AM05 predicts that a germanium dopant on an aluminum site (Ge_{Al}) in AlZr2N MAX phase (25% Ge) has a density of electronic states g(E) within roughly 0.4 eV on either side of the Fermi level of 0.390 states/eV per atom.

LDA gives a bismuth dopant on a selenium site (Bi_{Se}) in hexagonal WTaS2Se2 (#187) (1 in 8) (remark: doubtful) a density of electronic states g(E) within roughly 0.4 eV on either side of the Fermi level of 0.464 states/eV per atom.

r²SCAN gives neutral hydrogen in an interstitial position (H_{i}) in rock-salt scandium monophosphide (32-atom cell) a density of electronic states g(E) within roughly 0.4 eV on either side of the Fermi level of 0.124 states/eV per atom.

SCAN predicts that neutral hydrogen in an interstitial position (H_{i}) in A15 PbNb3 (#223) (32-atom cell) has a density of electronic states g(E) within roughly 0.4 eV on either side of the Fermi level of 0.987 states/eV per atom.

r²SCAN gives ScHf3Al12 (P4mm) a density of electronic states g(E) within roughly 0.4 eV on either side of the Fermi level of 0.264 states/eV per atom.

r²SCAN predicts that orthorhombic Ti2CN (#65) has a density of electronic states g(E) within roughly 0.4 eV on either side of the Fermi level of 0.307 states/eV per atom.

SCAN predicts that tetragonal RuTiO4 (#113) has a density of electronic states g(E) within roughly 0.4 eV on either side of the Fermi level of 0.474 states/eV per atom.

LDA predicts that a gold dopant on an iron site (Au_{Fe}) in a sheet of iron monosulfide (FeS) (25% Au) has a density of electronic states g(E) within roughly 0.4 eV on either side of the Fermi level of 0.737 states/eV per atom.

PBEsol predicts that Sr4Hf3NbO12 (P-1) (remark: doubtful) has a density of electronic states g(E) within roughly 0.4 eV on either side of the Fermi level of 0.178 states/eV per atom.

r²SCAN gives rhombohedral ordered In0.25Ga0.75As0.5Sb0.5 (#160) a density of electronic states g(E) within roughly 0.4 eV on either side of the Fermi level of 0.033 states/eV per atom.

PBEsol gives tetragonal RuHfSr2O6 (#87) a density of electronic states g(E) within roughly 0.4 eV on either side of the Fermi level of 0.295 states/eV per atom, a spin polarization near E_F of -63.76 % and a maximum local spin moment of 1.058 μ_B.

vdW-DF gives a gallium dopant on a tin site (Ga_{Sn}) in trigonal ordered Sn0.5Ge0.5Se2 (#164) (1 in 4) (remark: doubtful) a density of electronic states g(E) within roughly 0.4 eV on either side of the Fermi level of 0.321 states/eV per atom.

RPBE gives a two-dimensional (2D) nanosheet of ordered HfSnTe1.5S0.5Se2 a density of electronic states g(E) within roughly 0.4 eV on either side of the Fermi level of 0.318 states/eV per atom and an enthalpy of mixing from the two-dimensional end members HfSnS2Se2 and HfSnTe2Se2 of the same structure type of -1.140 meV atom⁻¹.

PBE predicts that neutral nitrogen in an interstitial position (N_{i}) in face-centered cubic palladium (27-atom cell) (remark: doubtful) has a density of electronic states g(E) within roughly 0.4 eV on either side of the Fermi level of 1.401 states/eV per atom.

PBE predicts that orthorhombic W3SiGe5 (#42) has a density of electronic states g(E) within roughly 0.4 eV on either side of the Fermi level of 0.256 states/eV per atom and a formation energy referenced to the I4/mmm phases of WSi2 and WGe2 of 14.24 meV atom⁻¹.

LAK gives a neutral aluminum monovacancy (V_{Al}) in D019 yttrium trialuminide (#194) (24-atom cell) a density of electronic states g(E) within roughly 0.4 eV on either side of the Fermi level of 0.367 states/eV per atom.